Calculated properties

Crystal, Symmetry, Method, "Electrons per atom (filled shells, Eu 5d)", "Electrons per atom (filled shells, Eu 4f)", "Band centre from the Fermi level (filled shells, Eu 4f) [eV]", "Electrons per atom (filled shells, Te 5s)", "Band centre from the Fermi level (filled shells, Te 5s) [eV]", "Electrons per atom (filled shells, Te 5p)"
EuTe, "Pm-3m, #221", r2SCAN+rVV10, 1.4, 6.9, -0.38, 1.6, -11.38, 4.5